Within LAK ΔSCF on r²SCAN geometries, a low-density amorphous structure of InGaZnO4 at 5.53 grams per cubic centimetre (no defects, quench #4) (remark: such values missed their lab check; a learned potential made the glass) is found to have a change in the mean binding-energy difference O 1s less In 3d (relative to crystalline In2O3) of 0.22 eV, a change in the mean binding-energy difference O 1s less Ga 2p (relative to crystalline β-Ga2O3) of -0.27 eV and a change in the mean binding-energy difference O 1s less Zn 2p (relative to crystalline ZnO) of -0.32 eV.